compound; symmetry; case; method; remark; result
zinc-blende indium arsenide; F-43m; point defect Co_In, charge -1, 3 unpaired electrons, no free-carrier scattering, 1e20 defects/cm³; HSE06 (partly with r2SCAN force constants) + T-matrix and Boltzmann transport; "the same calculation in r2SCAN missed its lab check on dopants that give free carriers; leaves out scattering by the defect's spin or reorientation"; "mean phonon-defect scattering rate from the mass change alone (0.5 THz) 0.013 ns⁻¹; mean phonon-defect scattering rate from the mass change alone (1 THz) 0.29 ns⁻¹; mean phonon-defect scattering rate from the mass change alone (1.5 THz) 3.4 ns⁻¹; mean phonon-defect scattering rate from the mass change alone (2 THz) 20 ns⁻¹"
4H polytype of SiC (P6₃mc) with magnesium substituted for 2.78% of its carbon atoms (1.3×10²¹ dopants per cm³); -; periodic array of neutral dopants, site beside 4 Si (quasi-cubic), at the undoped r2SCAN lattice, site symmetry 1, no spin-orbit coupling; LAK on r2SCAN geometries; "not checked against measurements; another form is close in energy, and other methods may prefer it"; "theoretical mean energy of the second-lowest impurity band in the gap (above the valence band edge) 1.96 eV; theoretical bottom of the second-lowest impurity band in the gap (above the valence band edge) 1.82 eV; theoretical top of the second-lowest impurity band in the gap (above the valence band edge) 2.10 eV; filling of the second-lowest impurity band in the gap 100 %; share on Mg of the second-lowest impurity band in the gap 3 %; share on Mg's neighbors of the second-lowest impurity band in the gap 34 %"
Si0.5Ge0.5(100)-(2×1), with one H on each dimer atom; -; "C atom (in C4H12NSi; bonded to 2 H, N and C; one of 2 alike) of the adsorbed product of the step Si-H* + SiH2(NEt2)2 → Si-SiH2(NEt2)* + HNEt2, coverage 0.82 per nm²"; r2SCAN ΔSCF on r2SCAN+rVV10 geometries; "its lab check passed, but had no case like this; one random arrangement of the alloy; the product may have lower forms"; core-level C 1s binding energy (from the vacuum level of the adsorbate-free surface, calibrated to one measured line) 290.50 eV
one absorbed water molecule (undissociated or split into a hydroxyl pair) in amorphous InGaZnO4 at a reduced mass density of 5.53 g/cm³; -; at a site beside a void where it rests at charge 0 as two hydroxyls, with O bonded to Zn at 1.96 Å, Zn at 2.00 Å, Zn at 2.02 Å, and O bonded to Zn at 2.00 Å, In at 2.11 Å; DD-PBE0; "a learned potential made the glass; not checked against measurements, and a related check on crystals missed; one site in one model; includes a lasting rearrangement of the glass"; energy as two hydroxyls less that as the whole molecule -1.24 eV
amorphous In-Ga-Zn oxide (In:Ga:Zn = 5:1:3); -; "O atom (of a hydroxyl; neighbours In at 2.12 Å (which has 5 O), In at 2.25 Å (6 O), In at 2.44 Å (6 O); H at 1.042 Å; 1.04 Å from the defect) at interstitial H (charge +1; as a hydroxyl; nearest metals In at 2.6 Å, In at 2.6 Å, In at 2.7 Å, In at 2.7 Å and In at 2.8 Å)"; r2SCAN with half a core hole; "such values missed their lab check; a learned potential made the glass"; "shift of the onset of the O K-edge absorption (relative to the same atom without the defect) 1.42 eV; shift of the centroid of the O K-edge absorption (relative to the same atom without the defect) 1.82 eV"
amorphous mixed oxide of indium, gallium and zinc in the atomic proportions 3:2:1; -; "Zn atom (bonded to 5 O; 3.92 Å from the defect) at an O vacancy (charge 0; the missing O was bonded to 1 In, 2 Ga and 1 Zn; nearest metals Ga at 1.8 Å, In at 1.8 Å, Zn at 2.5 Å, Ga at 2.5 Å and Ga at 3.5 Å)"; LAK on r2SCAN geometries; "such values missed their lab check; a learned potential made the glass"; quadrupole coupling C_Q of ⁶⁷Zn 11.2 MHz
α-beryllium oxide; -; point defect Er_Be; DD-RSH-CAM; "the host's gap may be too wide; the carriers may be the host's own; this method missed its lab check; 4f levels left out"; "transition level above valence band (+1/0) 9.30 eV; transition level below conduction band (+1/0) 2.36 eV"
reaction cyclo[CCHCHCHCH]* → cyclo[CCCHCHCH]* + H* on Mo/N-terminated β-Mo2N(001); -; -; rev-vdW-DF2; -; "C-H distance in the transition state (breaking bond) 1.75 Å; magnitude of the transition state's imaginary frequency (rigid slab) 701 cm-1; net Bader charge on the adsorbate in the transition state -1.23 e; zero-point correction to the forward barrier -0.13 eV"
amorphous GeSe with one added Ir atom; -; charge +1, Fermi level at mid-gap, mean over cells' lowest sites; DD-PBE0 on r2SCAN geometries; "not checked against measurements; a learned potential made the glass"; solution energy (against a free Ir atom) -7.63 eV
otherwise clean AlN(11-20) surface; -; "reaction H2O(g) + C2H5* → OH* + C2H6(g) (exchange with a surface group; the molecule's H atom bonds to the surface group's C atom, and the rest of the molecule stays on the surface) at a surface Al atom, a neighbouring N bears H, 1.07 nm² cell"; RPBE//r2SCAN+rVV10; not checked against measurements; reaction energy (from the separated reactants to the separated products) -1.70 eV
second transition state in the aqueous cleavage of the Si-N bond of SiCl(OH)2-NHSiH3 (a cluster model of nitride with leftover Cl) by OH⁻ with N(CH3)4⁺; -; "3 further explicit waters, etchant at 1 mol/L, its parts already together, associative path; at this point: H transfer"; B3LYP-D4/C-PCM; -; "Si-N distance (bond to the leaving group) 1.899 Å; magnitude of the imaginary frequency 844 cm-1"
(110)-oriented rutile TiO2 with a bare surface; -; "etch step *OH + *OH → *O + H2O(g) (H2O forming from OH and a neighbouring OH; once the site has reacted with 2 HCl), 1.15 nm² cell"; HSE06-D3(BJ)//r2SCAN+rVV10; "not checked against measurements; sensitive to the slab's thickness; the initial surface may have a lower form"; "reaction energy (to the separated products) 2.23 eV; reaction energy (to the adsorbed products, before desorption) 0.57 eV"